First-principles data

HfI4 + TiCl4 → HfClI3 + TiCl3I (gas-phase ligand exchange) / ωB97X-D3(BJ) / length of the reacting Hf–I bond in the first reactant 2.64 Å / Hf–I Mayer bond order in the first reactant (reacting bond) 1.26 / Hirshfeld stockholder charge of the first reactant's hafnium atom 0.39 e / length of the titanium–chlorine bond that reacts in the second reactant 2.16 Å / Mayer bond order of the reacting Ti-Cl bond in the second reactant 1.20 / titanium partial charge in reactant 2 (Hirshfeld scheme) 0.42 e
the reactant complex of the gas-phase ligand exchange HfI4 + In(CH3)3 → Hf(CH3)I3 + In(CH3)2I, singlet / ωB97X-D3(BJ) / d(Hf–I) for the bond broken by the reaction 2.87 Å / MBO(Hf–I) for the bond broken during the reaction 0.70 / d(In–C) for the bond broken by the reaction 2.21 Å / MBO(In–C) for the bond broken during the reaction 0.74 / d(Hf–C) for the bond formed by the reaction 2.67 Å / Mayer bond order (MBO) of the Hf–C bond created during the reaction 0.37
the gas-phase ligand exchange HfH2I2 + SiH4 → HfH3I + SiH3I / ωB97X-D3(BJ) / length of the reacting Hf–I bond in the first reactant 2.65 Å / Hf–I Mayer bond order in the first reactant (reacting bond) 1.20 / Hirshfeld stockholder charge of the first reactant's hafnium atom 0.55 e / length of the silicon–hydrogen bond that reacts in the second reactant 1.48 Å / Mayer bond order of the reacting Si-H bond in the second reactant 0.96 / silicon partial charge in reactant 2 (Hirshfeld scheme) 0.29 e